Calculated properties

p(2×2) asymmetric-dimer phase of bare Si(100), band of the umbrella of CH3 bonded to N (mixed with the antisymmetric deformation of CH3 bonded to Si; 2 modes per cell) at the reacting site after the step SiMe3(NMe2) → SiMe3* + NMe2*, 1.2 nm² cell by r²SCAN+rVV10 (remark: not checked against measurements; the product may have lower forms) → infrared intensity (per cell, field normal to the surface) 2.5 km/mol
cubic La$_2$O$_3$, arsenic-for-lanthanum substitution (As$_{La}$), on the 8a site with 6 O neighbours at a mean 2.45 Å by G0W0@r²SCAN + r²SCAN relaxation energies (remark: r2SCAN misplaces the host's 4f levels; the host's gap may be too narrow; not converged with the cell's size; not checked against measurements) → transition level above valence band (+2/0) 2.07 eV
fluorine-terminated bixbyite-type Y$_2$O$_3$(111) with a F surface density of 3.1 nm⁻², reaction Y* + 3 F* + Si(CH3)3(OCH3)(g) → Y vacancy + YF2(OCH3)(g) + SiF(CH3)3(g) at a top Y atom (originally bonded to 3 O and 3 F), 1.94 nm² cell by rev-vdW-DF2//r²SCAN+rVV10 (remark: r2SCAN+rVV10 missed its lab check on which materials etch) → overall reaction energy per atom removed 7.90 eV
stepped Pt(100) surface with a single In adatom at a close-packed step by transition-state theory on PBEsol with r²SCAN+rVV10's prefactor (remark: the same calculation in r2SCAN+rVV10 missed its lab check on barriers) → rate per path of hopping on the terrace (25 °C) 110 s⁻¹, rate per path of hopping on the terrace (100 °C) 15000 s⁻¹, rate per path of hopping on the terrace (250 °C) 3.9e+06 s⁻¹, rate per path of hopping on the terrace (400 °C) 8.4e+07 s⁻¹
gaseous CoCp(chd), name: (1,3-cyclohexadiene)(cyclopentadienyl)cobalt by ωB97M-V//ωB97X-D3(BJ) (remark: not checked against measurements; the double hybrid and the other functionals disagree; spin-contaminated) → adiabatic electron affinity 0.11 eV, anion vertical detachment energy 0.41 eV
a Ga dangling bond (backed by three N) with added OH near the interface of SiO2 on the polar faces of Al0.25Ga0.75N, 0.5 Å into the Al0.25Ga0.75N from interface 1, the metal face, (0001), of Al0.25Ga0.75N against SiO2 by r²SCAN (remark: one site in one model; the passivant also bonds to other atoms; this method missed its lab check) → O-H bond length (charge state 0) 0.967 Å, harmonic O-H stretch wavenumber (charge state 0) 3744 cm-1, anharmonic O-H stretch wavenumber (charge state 0) 3573 cm-1, harmonic O-D stretch wavenumber (charge state 0) 2726 cm-1, anharmonic O-D stretch wavenumber (charge state 0) 2634 cm-1
Ta substituted at the Ru position in non-crystalline Ru$_{70}$Ta$_{30}$, mean over sites by PBEsol on r²SCAN geometries (remark: the same calculation in r2SCAN missed its lab check; a learned potential made the glass; only 1 site gave a value; sites were chosen for an easy hop of the host's atom) → activation energy of the vacancy hop relative to Ru's own (barrier difference less binding) -0.40 eV
alpha-Sb$_2$Te$_3$, lead-for-antimony substitution (Pb$_{Sb}$) by HSE06 + a hydrogenic model with r²SCAN's band mass (remark: an unsure finite-size correction; spin-orbit coupling matters here, and is left out; this method missed its lab check) → transition level above valence band (0/-1) 0.00 eV, transition level below conduction band (0/-1) 0.47 eV
InAl3P4 (P-43m), Ta on Al's site, an ordered alloy by G0W0@r²SCAN + r²SCAN relaxation energies (remark: spin-orbit coupling matters here, and is left out; less sure for a partly filled d or f shell; the host's gap may be too narrow; not converged with the cell's size; not checked against measurements) → transition level above valence band (+2/+1) 0.86 eV
reaction Rh(EtCp)(cod)* → Rh(cyclo[C(CHCH3)CHCHCHCH])(cod)* + H* on Rh(111) precovered with 7.6 O per nm², 1.57 nm² cell, cod: 1,5-cyclooctadiene by rev-vdW-DF2 (remark: this method missed its lab check on clean surfaces' barriers; includes a transfer of charge that depends on the cell, and is probably overstated; the layer has a lower arrangement that the search missed; the layer rearranges into a higher form than its reference, and a lower one may exist; the search may have missed a lower arrangement of the layer) → activation barrier from the adsorbed reactant 0.79 eV
a-InGaZnO (In:Ga:Zn = 3:1:1), Zn atom (bonded to 4 O; 4.00 Å from the defect) at an O vacancy holding two H (charge +2; as one H on metal and a hydroxyl; the missing O was bonded to 4 In; nearest metals In at 2.1 Å, In at 2.5 Å, In at 2.6 Å, In at 3.1 Å and In at 3.7 Å) by r²SCAN (remark: such values missed their lab check; a learned potential made the glass) → quadrupole coupling C_Q of ⁶⁷Zn 19.9 MHz, field-gradient asymmetry η 0.42
surface-fluorinated monoclinic HfO$_2$(001) bearing 7.6 bridging fluorine atoms per square nanometer, F atom (bonded to Si; one of 2 alike) of intact adsorbed SiF4, coverage 0.95 per nm² by HSE06 ΔSCF on r²SCAN+rVV10 geometries (remark: not checked against measurements; one of several forms of this termination; the surface is metastable, as it has a lower form; at best metastable, as a reacted form is lower) → core-level F 1s binding-energy shift (relative to F bonded to Si in gaseous SiF4) -2.40 eV